DFT results

We ran HSE06 ΔSCF on r²SCAN+rVV10 geometries on a surface Al atom (bonded to 3 O, and to F of the adsorbate; 0.2 Å above the adsorbate-free surface's top heavy atom) beside intact adsorbed CH3F on clean α-Al$_{2}$O$_{3}$(0001) (surface concentration Γ = 0.73 nm⁻²) (remark: its lab check passed, but had no case like this) and found that its core-level Al 2p3/2 binding-energy shift (relative to the substrate's own line) is 0.28 eV.